SiOCH$_3$(ads) → CH$_3$O(ads) + Si(ads) on Si-terminated TaSi$_2$(10$\bar{1}$2) by rev-vdW-DF2 (remark: this method missed its lab check) → forward barrier E$_a$,fwd, referenced to the adsorbed reactant 0.76 eV
rock-salt titanium(III) nitride, r2SCAN-optimized geometry by r²SCAN + Boltzmann transport with a constant mean free path (remark: this method missed its lab check) → Hall carrier density at 295 K from the absolute value of the average Hall coefficient 7.15 ×10²² cm⁻³, Hall mobility per nm of mean free path at 295 K 1.45 cm²/(V s)
non-crystalline In–Ga–Zn oxide with [In]:[Ga]:[Zn] = 1:1:2, H atom (of a hydroxyl; nearest O at 1.002 and 1.61 Å; its O has Zn at 1.98 Å (which has 5 O), Zn at 2.05 Å (4 O), In at 2.33 Å (6 O)) at interstitial H (charge +1; as a hydroxyl; nearest metals Zn at 2.2 Å, Zn at 2.4 Å, Zn at 2.5 Å, Ga at 2.5 Å and In at 2.7 Å) by DFT (r2SCAN) (remark: such values missed their lab check, which had only other elements; a learned potential made the glass) → ²H NMR quadrupolar coupling parameter C_Q 0.186 MHz, EFG asymmetry parameter η 0.03
amorphous In-Ga-Zn oxide (In:Ga:Zn = 3:1:1), Ga atom (bonded to 5 O; 3.00 Å from the defect) at interstitial H (charge -1; as a hydroxyl; nearest metals In at 2.7 Å, In at 2.7 Å, In at 2.9 Å, In at 3.0 Å and Ga at 3.0 Å) by DFT (r2SCAN) (remark: such values missed their lab check; a learned potential made the glass; metals trap two of the electrons, and in HSE06 such forms are almost never as stable as charge +1) → C_Q(⁷¹Ga) -7.0 MHz, EFG asymmetry parameter η 0.68
diamond-cubic germanium [No. 227], substitutional Co impurity (Co$_{Ge}$), spin magnetic moments of 1 and 2 μB in charge states 0 and -1, respectively by DD-r²SCAN (remark: may be a broken-symmetry spin state; depends on the cell's size; such values missed their lab check) → Franck–Condon relaxation energy in charge state 0 after a vertical transition from charge state -1 0.03 eV, S (q = 0, from the q = -1 geometry) 3.0, effective mode energy in charge state 0, one-dimensional 0/-1 configuration coordinate 9 meV, Franck–Condon relaxation energy in charge state -1 after a vertical transition from charge state 0 0.03 eV, S (q = -1, from the q = 0 geometry) 3.2, effective mode energy in charge state -1, one-dimensional 0/-1 configuration coordinate 11 meV
gas-phase dissociation ScCl3(NCMe) → ScCl2(NCMe) + Cl, NCMe: acetonitrile by PBE0-D3(BJ)//ωB97X-D3(BJ) (remark: not checked against measurements) → bond dissociation energy at 0 K 4.82 eV
dissociative ionization of gas-phase CF$_3$CHFCF$_3$ by electron impact to give CF$_3$CHFCF$_2$⁺ + F + 2e⁻, parent molecule: 1,1,1,2,3,3,3-heptafluoropropane by PBE0-D3(BJ)//ωB97X-D3(BJ) → 0 K thermochemical threshold energy 13.84 eV
Cu (111), bare, reaction RuO4 → RuO3* + O* at a full inhibitor layer of pyridine (bound by pyridine → C5H4N* + ½ H2; 4.7 per nm²), less one molecule per cell,, in-plane cell area 1.48 nm² by r²SCAN+rVV10 → Bader net atomic charge of the reacting Ru at the saddle point 1.51 e, Bader net atomic charge of the reacting O at the saddle point -1.05 e
V_O in a-In-Zn-O (In:Zn = 1:3), 153-atom model no. 7 by HSE06 + transition-state theory with r²SCAN prefactors (remark: a learned potential made the glass; not checked against measurements; corrected for the glass's own relaxation) → trap-limited defect diffusivity at 400 °C as log10(D in cm²/s), E$_F$ at the CBM, trapping in charge state 0 -11.1
gas-phase dissociative electron attachment e⁻ + Se(OH)(OEt) → Se(OEt)⁻ + OH by r²SCAN-D4//ωB97X-D3(BJ) (remark: not checked against measurements) → 0 K thermochemical threshold energy 1.02 eV
amorphous In-Zn oxide (In:Zn = 1:1), O atom (neighbours Zn at 1.99 Å (which has 3 O), In at 2.08 Å (5 O), In at 2.11 Å (5 O), Zn at 2.42 Å (4 O); 2.39 Å from the defect) at an O vacancy (charge 0; the missing O was bonded to 1 In and 3 Zn; nearest metals Zn at 1.5 Å, Zn at 1.7 Å, Zn at 1.7 Å, Zn at 2.7 Å and In at 3.0 Å) by LAK ΔSCF on r²SCAN geometries (remark: not checked against measurements; a learned potential made the glass; it may ionize in a larger cell; includes a lasting rearrangement of the glass) → ΔBE(O 1s) relative to the O mean in the defect-free film 0.05 eV
platinum in place of an tantalum atom in amorphous Ta$_{36}$Si$_{14}$N$_{50}$, site-averaged by DFT (r2SCAN) (remark: not checked against measurements; a learned potential made the glass; the glass settled further at some sites; only 1 site gave a value) → E$_{sub}$ (vs. bulk Pt and bulk Ta) 1.36 eV
non-crystalline In–Ga–Zn oxide with [In]:[Ga]:[Zn] = 4:2:3, O atom (of a hydroxyl; neighbours In at 2.11 Å (which has 6 O), Zn at 2.17 Å (5 O), In at 2.27 Å (6 O); H at 1.003 Å; 1.0 Å from the defect) at interstitial H (charge -1; as a hydroxyl; nearest metals In at 2.6 Å, In at 2.8 Å, Zn at 2.8 Å, In at 2.9 Å and Zn at 3.0 Å) by HSE06 on r²SCAN geometries (remark: such values missed their lab check; a learned potential made the glass; it may ionize in a larger cell; metals trap two of the electrons, and in HSE06 such forms are almost never as stable as charge +1) → ¹⁷O NMR quadrupolar coupling parameter C_Q -4.55 MHz, EFG asymmetry parameter η 0.38
regular O atom near the interface of amorphous Al2O3 on β-Ga2O3(-201), 5.0 Å into the amorphous Al2O3 from interface 1, total charge +1, reaction: O-H → H on another O, sought towards the channel's middle by r²SCAN + harmonic transition-state theory (remark: one path at one site in one model; only H's modes are counted; no tunnelling; not checked against measurements) → ratio of forward rate constants for H and D, k$_f$(H)/k$_f$(D), at 125 °C 3.6, ratio of forward rate constants for H and D, k$_f$(H)/k$_f$(D), at 400 °C 2.3
Ir (111), bare, reaction Ru(tmm)(CO)3 → C7H5O3Ru* + H* (by C-H scission; Ru(tmm)(CO)3 = tricarbonyl(trimethylenemethane)ruthenium), cell footprint 1.02 nm², gas pressure set to 10 Pa by transition-state theory on r²SCAN+rVV10 (remark: this method missed its lab check on sticking probabilities; with estimated vibrations) → decadic logarithm of the reverse reaction rate constant, k in s⁻¹, at 250 °C 9.3, log10 γ (γ = reaction probability per collision) at 250 °C 0.0
AlH$_2$(CH$_3$)* → AlH(CH$_3$)* + H* on the Al-terminated Al$_3$Ta(110) surface by rev-vdW-DF2 → length of the breaking Al-H bond in the transition state 3.02 Å, abs(ν$_{imag}$) at the TS, rigid slab 427 cm⁻¹, q$_{ads}$(TS), net Bader charge -1.09 e, zero-point energy contribution to the forward activation barrier -0.08 eV